DFT results

gaseous Ir(OH)3F3
functional: ωB97M-V//ωB97X-D3(BJ)
remark: strong spin-orbit coupling is left out
energy of the doublet relative to the quartet: 30.3 kJ/mol